DFT-PBEsol gives a neutral Ti vacancy (site 1 of 3) in ZrTi3Si3Ge (Pm) (supercell of 32 atoms) a near-Fermi-level density of states (DOS, window half-width ≈ 0.4 eV) of 0.474 states/eV per atom.
DFT-PBE gives a neutral W vacancy in 2H-WSe2 (supercell of 24 atoms) (remark: doubtful: the moment doesn't fit the electron count, so bands are partly filled on this k-mesh) a total magnetization of the cell of 0.748 Bohr magnetons and a highest spin moment of any atom of 0.148 Bohr magnetons.
PBE0@PBE predicts that InAlMgO4 (Cm) has a calculated bandgap of 4.76 eV.
DFT-PBE predicts that the (11-20) surface of Nb2AlC MAX phase (P63/mmc) (7.8 Å film) has a work function φ of 3.56 eV.